compound  space group  case  method  result
VAg  Pmma  -  GGA-PBEsol  density 8.925 g/cm³; mean distance to the nearest neighbour 2.619 Å; lattice constant a 4.450 Å; lattice constant b 2.619 Å; lattice constant c 5.070 Å; mean distance from the Ag site to its 12 nearest neighbours 2.770 Å
AcCuTeO6  #149  +2.4% shear strain between [11-20] and [0001]  HSE  calculated band gap 2.6 eV
CaCu2Sn2  C2/m  -1% uniaxial strain along [001]  BLYP  density of states within about 0.2 eV of the Fermi level 0.429 states/eV per atom
Mg2SiSe4  #121  -  GGA-PBEsol  lowest optical phonon at the zone centre (negative if imaginary) 58.62 cm⁻¹; mean electronic relative permittivity 5.220; long-wavelength refractive index (mean over directions) 2.285; birefringence (extraordinary less ordinary index) -0.002
wurtzite MgTe  -  +1.5% biaxial strain in the (0001) plane, other dimensions held  GGA-PBEsol  lowest optical phonon at the zone centre (negative if imaginary) 38.66 cm⁻¹
ordered In0.5Al0.5P0.25Sb0.75  #160  -  GGA-PBEsol  shear modulus (Hill average) 25.98 GPa; Young's modulus (Hill average) 66.90 GPa; elastic constant C11 91.31 GPa; elastic constant C12 35.45 GPa; elastic constant C13 29.38 GPa; elastic constant C33 100.9 GPa
Fr3CsBr4Cl4  #38  -  r²SCAN  formation energy -1.6 eV/atom
ordered Cd0.5Zn0.5Te  #160  -  r²SCAN  formation energy -0.5 eV/atom